Computed values

When a C substitutional on Al in wurtzite AlN (q = +1) is calculated with HSE06 hybrid DFT, the minimum carbon–nitrogen separation r_min is 1.55 Å, the radial force constant of the shortest C–N pair is 4.1 eV/Å², the 2nd to 4th shortest C–N interatomic distance is 1.58 Å and the C–N stretching force constant for the 2nd to 4th nearest N atoms is 1.4 eV/Å².